{"formula": "NbWCo6", "sg": "P-6m2, No. 187", "xc": "r²SCAN+rVV10", "near-Fermi-level density of states (DOS, window half-width ≈ 0.2 eV) [states/eV per atom]": 0.894}
{"formula": "HfNbN2", "sg": "C2/m, No. 12", "xc": "WC", "near-Fermi-level density of states (DOS, window half-width ≈ 0.2 eV) [states/eV per atom]": 0.226}